Computed values

NaTl2O2Cl3 (space group Pmmn)
functional: r2SCAN+rVV10
net spin moment: 0.00 μB/atom

NaInAl2Se4 (space group I422)
functional: r²SCAN
net spin moment: 0.00 μB/atom

NaBaSb (space group P-62m)
functional: r²SCAN
net spin moment: 0.00 μB/atom

ScMn6Ga6 (space group Amm2)
functional: r²SCAN
net spin moment: 0.00 μB/atom